DFT results

scalar-relativistic Hartree-Fock predicts that an isolated pair of neutral C and Re atoms (lowest electronic state found, classical scattering by the repulsive part of the potential, by centre-of-mass energy) (remark: not checked against measurements) has a MTCS at 100 eV of 2.62 Å², a MTCS at 300 eV of 1.60 Å², a MTCS at 1000 eV of 0.796 Å² and a MTCS at 3000 eV of 0.373 Å².

scalar-relativistic MP2 predicts that an isolated system of one neutral chlorine atom and one neutral bismuth atom (CM-frame energies, classical scattering off the repulsive wall of the lowest electronic state found) (remark: not checked against measurements) has a MTCS at 100 eV of 4.84 Å², a MTCS at 300 eV of 2.93 Å², a MTCS at 1000 eV of 1.55 Å² and a MTCS at 3000 eV of 0.788 Å².

scalar-relativistic Hartree-Fock predicts that an isolated system of one neutral zirconium atom and one neutral mercury atom (CM-frame energies, classical scattering off the repulsive wall of the lowest electronic state found) (remark: not checked against measurements) has a MTCS at 100 eV of 5.49 Å², a MTCS at 300 eV of 3.50 Å², a MTCS at 1000 eV of 2.03 Å² and a MTCS at 3000 eV of 1.12 Å².

scalar-relativistic LDA gives an isolated system of one neutral potassium atom and one neutral titanium atom (CM-frame energies, classical scattering off the repulsive wall of the lowest electronic state found) (remark: not checked against measurements) a MTCS at 100 eV of 3.38 Å², a MTCS at 300 eV of 1.93 Å², a MTCS at 1000 eV of 0.950 Å² and a MTCS at 3000 eV of 0.432 Å².

scalar-relativistic CCSD(T) predicts that an isolated system of one neutral nickel atom and one neutral bromine atom (CM-frame energies, classical scattering off the repulsive wall of the lowest electronic state found) (remark: not checked against measurements) has a MTCS at 100 eV of 3.62 Å², a MTCS at 300 eV of 2.32 Å² and a MTCS at 1000 eV of 1.30 Å².

scalar-relativistic PBE0 predicts that an isolated system of one neutral lithium atom and one neutral beryllium atom (CM-frame energies, classical scattering off the repulsive wall of the lowest electronic state found) (remark: not checked against measurements) has a MTCS at 100 eV of 0.688 Å², a MTCS at 300 eV of 0.269 Å² and a MTCS at 1000 eV of 0.0690 Å².

scalar-relativistic MP2 gives an isolated system of one neutral hydrogen atom and one neutral rhodium atom (CM-frame energies, classical scattering off the repulsive wall of the lowest electronic state found) (remark: not checked against measurements) a MTCS at 100 eV of 1.03 Å², a MTCS at 300 eV of 0.510 Å², a MTCS at 1000 eV of 0.181 Å² and a MTCS at 3000 eV of 0.0577 Å².

scalar-relativistic MP2 predicts that an isolated pair of neutral K and Cr atoms (lowest electronic state found, classical scattering by the repulsive part of the potential, by centre-of-mass energy) (remark: not checked against measurements; less sure, as one determinant describes the pair poorly) has a MTCS at 100 eV of 3.25 Å², a MTCS at 300 eV of 1.86 Å², a MTCS at 1000 eV of 0.958 Å² and a MTCS at 3000 eV of 0.447 Å².

scalar-relativistic CCSD(T) gives an isolated system of one neutral nickel atom and one neutral lutetium atom (CM-frame energies, classical scattering off the repulsive wall of the lowest electronic state found) (remark: not checked against measurements; less sure, as one determinant describes the pair poorly) a MTCS at 100 eV of 3.91 Å² and a MTCS at 300 eV of 2.58 Å².

scalar-relativistic PBE0 gives an isolated system of one neutral cadmium atom and one neutral lutetium atom (CM-frame energies, classical scattering off the repulsive wall of the lowest electronic state found) (remark: not checked against measurements) a MTCS at 100 eV of 5.24 Å², a MTCS at 300 eV of 3.36 Å², a MTCS at 1000 eV of 1.96 Å² and a MTCS at 3000 eV of 1.11 Å².

scalar-relativistic PBE0 predicts that an isolated system of one neutral magnesium atom and one neutral rhodium atom (CM-frame energies, classical scattering off the repulsive wall of the lowest electronic state found) (remark: not checked against measurements) has a MTCS at 100 eV of 3.50 Å², a MTCS at 300 eV of 2.10 Å², a MTCS at 1000 eV of 1.04 Å² and a MTCS at 3000 eV of 0.494 Å².

scalar-relativistic LDA predicts that an isolated system of one neutral phosphorus atom and one neutral technetium atom (CM-frame energies, classical scattering off the repulsive wall of the lowest electronic state found) (remark: not checked against measurements) has a MTCS at 100 eV of 3.63 Å², a MTCS at 300 eV of 2.27 Å², a MTCS at 1000 eV of 1.15 Å² and a MTCS at 3000 eV of 0.552 Å².

scalar-relativistic r2SCAN predicts that an isolated system of one neutral nitrogen atom and one neutral germanium atom (CM-frame energies, classical scattering off the repulsive wall of the lowest electronic state found) (remark: not checked against measurements) has a MTCS at 100 eV of 2.31 Å², a MTCS at 300 eV of 1.29 Å², a MTCS at 1000 eV of 0.607 Å² and a MTCS at 3000 eV of 0.266 Å².

scalar-relativistic LDA gives an isolated system of one neutral sodium atom and one neutral bromine atom (CM-frame energies, classical scattering off the repulsive wall of the lowest electronic state found) (remark: not checked against measurements) a MTCS at 100 eV of 3.05 Å², a MTCS at 300 eV of 1.77 Å², a MTCS at 1000 eV of 0.876 Å² and a MTCS at 3000 eV of 0.397 Å².

scalar-relativistic Hartree-Fock predicts that an isolated system of one neutral fluorine atom and one neutral strontium atom (CM-frame energies, classical scattering off the repulsive wall of the lowest electronic state found) (remark: not checked against measurements) has a MTCS at 100 eV of 2.80 Å², a MTCS at 300 eV of 1.68 Å², a MTCS at 1000 eV of 0.829 Å² and a MTCS at 3000 eV of 0.370 Å².

scalar-relativistic Hartree-Fock gives an isolated system of one neutral magnesium atom and one neutral aluminum atom (CM-frame energies, classical scattering off the repulsive wall of the lowest electronic state found) (remark: not checked against measurements) a MTCS at 100 eV of 2.47 Å², a MTCS at 300 eV of 1.36 Å², a MTCS at 1000 eV of 0.571 Å² and a MTCS at 3000 eV of 0.225 Å².

scalar-relativistic LDA gives an isolated system of one neutral chlorine atom and one neutral titanium atom (CM-frame energies, classical scattering off the repulsive wall of the lowest electronic state found) (remark: not checked against measurements) a MTCS at 100 eV of 3.20 Å², a MTCS at 300 eV of 1.91 Å², a MTCS at 1000 eV of 0.909 Å² and a MTCS at 3000 eV of 0.405 Å².

scalar-relativistic MP2 gives an isolated system of one neutral cesium atom and one neutral mercury atom (CM-frame energies, classical scattering off the repulsive wall of the lowest electronic state found) (remark: not checked against measurements) a MTCS at 100 eV of 6.16 Å², a MTCS at 300 eV of 4.01 Å², a MTCS at 1000 eV of 2.35 Å² and a MTCS at 3000 eV of 1.31 Å².

scalar-relativistic ωB97M-V gives an isolated pair of neutral La and Lu atoms (lowest electronic state found, classical scattering by the repulsive part of the potential, by centre-of-mass energy) (remark: not checked against measurements) a MTCS at 100 eV of 5.64 Å², a MTCS at 300 eV of 3.65 Å², a MTCS at 1000 eV of 2.10 Å² and a MTCS at 3000 eV of 1.19 Å².

scalar-relativistic ωB97M-V gives an isolated system of one neutral germanium atom and one neutral osmium atom (CM-frame energies, classical scattering off the repulsive wall of the lowest electronic state found) (remark: not checked against measurements) a MTCS at 100 eV of 4.61 Å², a MTCS at 300 eV of 2.97 Å², a MTCS at 1000 eV of 1.69 Å² and a MTCS at 3000 eV of 0.952 Å².

scalar-relativistic ωB97M-V gives an isolated system of one neutral yttrium atom and one neutral technetium atom (CM-frame energies, classical scattering off the repulsive wall of the lowest electronic state found) (remark: not checked against measurements) a MTCS at 100 eV of 4.49 Å², a MTCS at 300 eV of 3.00 Å², a MTCS at 1000 eV of 1.71 Å² and a MTCS at 3000 eV of 0.890 Å².

scalar-relativistic PBE0 gives an isolated pair of neutral S and Ge atoms (lowest electronic state found, classical scattering by the repulsive part of the potential, by centre-of-mass energy) (remark: not checked against measurements) a MTCS at 100 eV of 3.36 Å², a MTCS at 300 eV of 1.95 Å², a MTCS at 1000 eV of 1.00 Å² and a MTCS at 3000 eV of 0.475 Å².

scalar-relativistic PBE0 predicts that an isolated system of one neutral manganese atom and one neutral iron atom (CM-frame energies, classical scattering off the repulsive wall of the lowest electronic state found) (remark: not checked against measurements) has a MTCS at 100 eV of 2.85 Å², a MTCS at 300 eV of 1.81 Å², a MTCS at 1000 eV of 1.00 Å² and a MTCS at 3000 eV of 0.530 Å².

scalar-relativistic CCSD(T) gives an isolated system of one neutral gallium atom and one neutral silver atom (CM-frame energies, classical scattering off the repulsive wall of the lowest electronic state found) (remark: not checked against measurements) a MTCS at 100 eV of 4.40 Å² and a MTCS at 300 eV of 2.82 Å².